Calculated properties

Task: estimate the r2SCAN+U result for NaMnO2 in Pmmn.
Answer: bulk elastic modulus 104 GPa

Task: estimate the r2SCAN result for tetragonal lanthanum cobalt silicide (LaCoSi$_3$) in I4mm.
Answer: shear modulus 75 GPa and tensile modulus 187 GPa

Q: What does r2SCAN give for antiperovskite AlCo$_3$C?
A: The V/N is 10 A^3/atom.

Task: estimate the r2SCAN result for monoclinic CaTeO$_3$ in P2$_1$.
Answer: formation enthalpy -2.1 eV/atom
Experimentally, CaTeO3 (phase not stated) has a formation enthalpy of -1123 kJ/mol.

Task: estimate the r2SCAN result for the (01-11) face of trigonal hafnium niobium indium carbide (HfNbInC) in P-3m1.
Answer: surface energy 2.0 J/m²

Task: estimate the r2SCAN+rVV10 result for the (0001) face of rhombohedral HgSbAs in R3m.
Answer: surface energy 0.2 J/m²

Q: What does r2SCAN give for the (111) face of cubic intermetallic CaPb$_7$ in Fm-3m?
A: The surface energy is 0.3 J/m².

Q: What does r2SCAN+rVV10 give for rock-salt CaSe in Fm-3m?
A: The formation enthalpy is -2.3 eV/atom.
Measurements on it find a formation enthalpy of -88 kcal/mol (298 K).

Q: What does r2SCAN give for trigonal iron silicide (Fe$_2$Si$_3$) in P-3m1?
A: The magnetization M is 0.0 μB per atom.

Task: estimate the the relaxation of a second structure type (r2SCAN+rVV10) result for LiCl in P63mc.
Answer: DFT bandgap shift ΔE$_g$ on going to the rocksalt phase 0.69 eV and relative volume change on going to the rocksalt phase -18.4 %

Q: What does r2SCAN+rVV10 give for monoclinic InTeSe in P2$_1$/c?
A: The formation enthalpy is -0.4 eV/atom.

Q: What does r2SCAN+rVV10 give for Magnéli phase V$_5$O$_9$ in P-1?
A: The bulk elastic modulus is 219 GPa.

Q: What does r2SCAN+U, at 300 K with vibrations give for monoclinic lithium vanadium fluoride (Li$_2$VF$_5$) in C2/c?
A: The r2SCAN+U volume at 300 K including vibrational effects is 10.76 A^3/atom.

Q: What does r2SCAN+rVV10 give for cubic thallium tantalum selenide (Tl$_3$TaSe$_4$) in I-43m?
A: The formation enthalpy is -0.7 eV/atom.

Task: estimate the r2SCAN result for orthorhombic strontium tin oxide (Sr$_2$SnO$_4$) in Cmce.
Answer: V/N 15 A^3/atom

Q: What does r2SCAN give for triclinic potassium cobalt oxide (K$_{10}$Co$_4$O$_9$) in P1?
A: The calculated band gap is 1.5 eV.